Computed values

Formula & Symmetry & Functional & Remark & Result \\
\hline
tetragonal Mg$_{2}$ScAl & P4/mmm & GGA-PBEsol & without LO-TO splitting & highest optical phonon frequency at Γ 290 cm⁻¹ \\
Hf2ZrPbO8 & I-4 & r²SCAN & - & calculated E$_{gap}$ 2.64 eV \\